DFT results

- Na2AgAcCl6 in R3, no. 146: r2SCAN+rVV10 effective hole mass parallel to the ab plane 9.7 mₑ, mh* along c 4.7 mₑ
- Ra2UO4 in Pbam, no. 55: r2SCAN+U mh* along c 2.5 mₑ
- ordered RbAuSe0.5S0.5 in Amm2, no. 38: r2SCAN+rVV10 a-axis hole mass mh,a 0.56 mₑ, hole effective mass along the b axis 1.1 mₑ, mh* along c 3.2 mₑ
- PbSeO3 in P21/c: r²SCAN hole effective mass along the b axis 3.2 mₑ, hole effective mass perpendicular to the bc plane 4.6 mₑ, mh* along c 5.9 mₑ
- BaYCuCoO5 in P4mm, no. 99: r2SCAN+U effective hole mass parallel to the ab plane 0.37 mₑ
- Fr2Cd2Te3 in C2/m, no. 12: r2SCAN+rVV10 hole effective mass along the b axis 0.42 mₑ, a-axis hole mass mh,a 3.2 mₑ
- C18H24N2O4Pd in P-1, no. 2: r2SCAN+rVV10 mh* (3° from b) 19 mₑ
- C6H4CuN5 in P-1: r2SCAN+rVV10 valence-band hole effective mass at an angle of 25° to the reciprocal axis a* 4.5 mₑ, hole effective mass at 7° from [1−11] 9.4 mₑ